DFT results

r²SCAN run on non-crystalline Ga₂O₃, Ga atom (with a share of the trapped electrons; neighbours O at 1.90, 1.93 and 1.97 Å; nearest metal Ga at 2.50 Å; 1.87 Å from the defect) at an O vacancy holding one H (charge -1; as H on metal; the missing O was bonded to 3 Ga; nearest metals Ga at 1.7 Å, Ga at 1.9 Å, Ga at 2.1 Å, Ga at 3.1 Å and Ga at 3.3 Å) (remark: not checked against measurements; a learned potential made the glass; metals trap two of the electrons; includes a lasting rearrangement of the glass; without the cell's charged background, about 0.2 eV higher per unit of positive charge; with the core hole its sign may differ) finished: initial-state ΔBE(Ga 1s) vs. the Ga mean in the defect-free film = 0.19 eV, initial-state chemical shift of the Ga 1s XPS binding energy from the same atom's defect-free value = 0.39 eV
r²SCAN run on non-crystalline Ga-Zn oxide of metal composition Ga:Zn = 1:1, Ga atom (bonded to 4 O; 1.83 Å from the defect) at an O vacancy (charge +2; the missing O was bonded to 3 Ga; nearest metals Ga at 1.8 Å, Ga at 2.2 Å, Ga at 2.5 Å, Zn at 2.9 Å and Zn at 3.8 Å) (remark: not checked against measurements; a learned potential made the glass; includes a lasting rearrangement of the glass; without the cell's charged background, about 0.2 eV higher per unit of positive charge; with the core hole its sign may differ) finished: initial-state ΔBE(Ga 1s) vs. the Ga mean in the defect-free film = 0.14 eV, initial-state chemical shift of the Ga 1s XPS binding energy from the same atom's defect-free value = -0.10 eV
r²SCAN run on non-crystalline Ga-Zn oxide of metal composition Ga:Zn = 2:1, Ga atom (with a share of the trapped electrons; neighbours O at 1.85, 1.89 and 1.91 Å; nearest metal Ga at 2.44 Å; 1.5 Å from the defect) at an O vacancy (charge 0; the missing O was bonded to 2 Ga and 1 Zn; nearest metals Ga at 1.2 Å, Ga at 1.5 Å, Zn at 2.7 Å, Ga at 3.5 Å and Zn at 3.6 Å) (remark: not checked against measurements; a learned potential made the glass; includes a lasting rearrangement of the glass; with the core hole its sign may differ) finished: initial-state ΔBE(Ga 1s) vs. the Ga mean in the defect-free film = 0.07 eV, initial-state chemical shift of the Ga 1s XPS binding energy from the same atom's defect-free value = 0.16 eV
r²SCAN run on amorphous In-Ga oxide (In:Ga = 1:5), Ga atom (bonded to 5 O; to 4 O without the defect; 3.85 Å from the defect) at an O vacancy (charge 0; the missing O was bonded to 3 Ga; nearest metals Ga at 1.4 Å, Ga at 1.8 Å, Ga at 2.2 Å, Ga at 3.4 Å and Ga at 3.4 Å) (remark: not checked against measurements; a learned potential made the glass; with the core hole its sign may differ) finished: initial-state ΔBE(Ga 1s) vs. the Ga mean in the defect-free film = 0.05 eV, initial-state chemical shift of the Ga 1s XPS binding energy from the same atom's defect-free value = -0.15 eV